Simulation summary

Q: What does revTPSS give for SnCd3Sc2O8 [Cm, monoclinic]?
A: The average electron effective mass is 0.29 m₀.

Experimentally, unstrained TiO2 (anatase, I41/amd) has an electron mass of 1 m_e (smallest effective mass, slightly oxygen-deficient).
Task: estimate the PBE result for brookite (TiO2) (+1% biaxial strain parallel to (001)).
Answer: average electron effective mass 1.64 m₀